Simulation summary

Compound  Space group  Theory  Remark  Result
BaReO4Cl  Pmn21  r2SCAN  -  nearest neighbours (Re–O) 1.72 Å; nearest neighbours (Ba–O) 2.75 Å; nearest neighbours (Ba–Cl) 3.15 Å
tetragonal NbV$_5$Ir$_2$  P$\bar{4}$m2  r2SCAN  metallic, and in good metals electrons carry most of the heat  bulk over shear modulus 1.98; longitudinal sound speed 6.23 km/s; transverse sound speed 3.42 km/s; mean sound speed 3.82 km/s; Debye temperature 470 K; minimum lattice thermal conductivity 1.2 W/(m K)